We ran optB88-vdW on LuThAl6 (P-6m2) and found that its DOS near E_F (about ±0.4 eV) is 0.342 states/eV per atom.

When LiPdGa2 (Fm-3m) is calculated with PBE, the DOS near E_F (about ±0.4 eV) is 0.233 states/eV per atom.